Calculated properties

AgCuO<sub>24</sub>P<sub>6</sub>TeTi<sub>3</sub> [R3]; SCAN (remark: doubtful: it includes the strain energy of another functional's geometry); energy of mixing from Cu2Ti3TeP6O24 and Ag2Ti3TeP6O24 in the R3 structure 5.310 meV/atom